DFT-LDA run on ZnO, layered hexagonal, buckling suppressed by constraint, Cd dopant on 8.33% of cation sites, clamped to the wurtzite phase's (0001) plane at -2% biaxial strain, one quasi-random Zn44Cd4O48 cell (remark: not checked against measurements) finished: a lattice parameter = 3.153 angstrom, unit-cell edge c = 5.369 angstrom
r²SCAN+rVV10 run on GaN with dual cation substitution by Be (16.7%) and Si (16.7%) in the layered-hexagonal (h-BN-type) phase, layers held planar, stress-free, one quasi-random Ga32Be8Si8N48 cell (remark: not checked against measurements) finished: a lattice parameter = 3.187 angstrom, unit-cell edge c = 4.682 angstrom
DFT (PBEsol) run on calcium- and hafnium-codoped wurtzite Al0.67Sc0.33N, with 4.17% and 4.17% of cation sites occupied, respectively, stress-free, one quasi-random Al28Sc16Hf2Ca2N48 cell (remark: not checked against measurements) finished: a lattice parameter = 3.321 angstrom, unit-cell edge c = 4.985 angstrom
DFT (PBEsol) run on held-flat layered hexagonal AlN with 6.25% O substituting on the anion sublattice and 2.08% charge-compensating vacancies on the cation sublattice, clamped to the wurtzite phase's (0001) plane at +2% biaxial strain, Al47N45O3 cell (remark: not checked against measurements) finished: a lattice parameter = 3.176 angstrom, unit-cell edge c = 4.288 angstrom
r²SCAN+rVV10 run on defective SrTiO3 in the perovskite structure with 1 O vacancy and 2 Sr-site Na per 8 f.u., lowest arrangement found, stress-free, space group P1, pseudocubic axes a ≤ b ≤ c (remark: not checked against measurements; its symmetry isn't settled) finished: unit cell parameter a = 3.873 angstrom, cell length b = 3.874 angstrom, cell parameter along the c axis = 3.902 angstrom, cell volume per formula unit = 58.54 Å3, average cation–anion–cation bond angle between linked octahedra = 171.1 °, greatest deviation of any interaxial angle from 90° = 0.1 °
r2SCAN meta-GGA run on GaN, layered hexagonal, buckling suppressed by constraint, In dopant on 8.33% of cation sites, clamped to the wurtzite phase's (0001) plane at +2% biaxial strain, one quasi-random Ga44In4N48 cell (remark: not checked against measurements) finished: a lattice parameter = 3.279 angstrom, unit-cell edge c = 4.951 angstrom
r²SCAN+rVV10 run on AlN with dual cation substitution by In (12.5%) and La (12.5%) in the layered-hexagonal (h-BN-type) phase, layers held planar, stress-free, one quasi-random Al36In6La6N48 cell (remark: not checked against measurements) finished: a lattice parameter = 3.440 angstrom, unit-cell edge c = 4.588 angstrom
r2SCAN meta-GGA run on Sr/Nb co-substituted Pca2₁ ZrO2 (Sr on 3.12% of cation sites, Nb on 6.25% of cation sites), stress-free, one quasi-random Zr29Nb2SrO64 cell (remark: not checked against measurements) finished: a lattice parameter = 5.296 angstrom, b-axis length = 5.078 angstrom, unit-cell edge c = 5.107 angstrom
r2SCAN meta-GGA run on zinc blende BeO with Zn on 16.7% of the cation sites, stress-free, one quasi-random Be40Zn8O48 cell (remark: not checked against measurements) finished: a lattice parameter = 3.926 angstrom
r²SCAN+rVV10 run on ZrO2 (Pca2₁) doped with Sn at 6.25% of the cation sublattice, (111) film at 0% biaxial strain, one quasi-random Zr30Sn2O64 cell (remark: not checked against measurements) finished: a lattice parameter = 5.279 angstrom, b-axis length = 5.053 angstrom, unit-cell edge c = 5.080 angstrom
r²SCAN+rVV10 run on zinc blende GaN with Be on 4.17% of the cation sites and Hf on 4.17% of the cation sites, stress-free, one quasi-random Ga44Be2Hf2N48 cell (remark: not checked against measurements) finished: a lattice parameter = 4.489 angstrom
r²SCAN+rVV10 run on NaCl-type MgO–ZnO superlattice with (111) orientation, 3 and 1 cation planes in turn, stress-free, space group R-3m, pseudocubic axes a ≤ b ≤ c (remark: not checked against measurements) finished: unit cell parameter a = 4.206 angstrom, cell length b = 4.206 angstrom, cell parameter along the c axis = 4.206 angstrom, cell volume per formula unit = 18.60 Å3, greatest deviation of any interaxial angle from 90° = 0.1 °